1. Ru(EtCp)2 adsorbed on hydroxylated monoclinic HfO2(-111), with 2.3 terminal OH and 2.3 bridging OH per nm², non-dissociative adsorption, θ = 0.76 nm⁻²: r2SCAN+rVV10 sum of the net atomic Bader charges over the adsorbate 0.03 e, vacuum level shift ΔE_vac due to adsorption -0.43 eV
2. 4H-polytype SiC(11-20) covered by H, neutral B atom on C's site, periodic surface cell, 1.07 nm²: rev-vdW-DF2//r2SCAN+rVV10 (remark: r2SCAN+rVV10 missed its lab check) segregation energy from the fifth atomic layer to the top atomic layer (negative if favourable) -0.17 eV, segregation energy from the fifth atomic layer to the second atomic layer (negative if favourable) -0.01 eV, segregation energy, E(atomic layer 3) − E(atomic layer 5) 0.00 eV, segregation energy from the fifth atomic layer to the fourth atomic layer (negative if favourable) -0.01 eV, segregation energy from the fifth atomic layer to the top atomic layer, with that site's H gone to the gas as ½ H2 (negative if favourable) 0.27 eV
3. acetylacetone (enol) adsorbed on Ge(100)-(2×1), with one H on each dimer atom, non-dissociative adsorption, θ = 0.78 nm⁻²: HSE06-D3//r2SCAN+rVV10 (remark: not checked against measurements) adsorbate binding energy E_b (more negative = stronger binding) -0.51 eV
4. low-density non-crystalline InGaZnO4 (mass density 5.53 g/cm³), O atom (neighbours Ga at 1.83 Å (which has 4 O), In at 2.07 Å (5 O), In at 2.27 Å (5 O); 2.6 Å from the defect) at interstitial H (charge -1; as H on metal; nearest metals In at 1.9 Å, In at 2.0 Å, In at 3.6 Å, In at 3.7 Å and In at 3.7 Å): r2SCAN ΔSCF (remark: not checked against measurements; a learned potential made the glass; usually not the lowest form at this charge; without the cell's charged background, about 0.2 eV higher per unit of positive charge) O 1s XPS binding energy shift vs. the mean over O atoms in the defect-free film -0.64 eV